Task: estimate the r²SCAN result for CsAsO3 (P21/c).
Answer: electron effective mass m* 0.59 m_e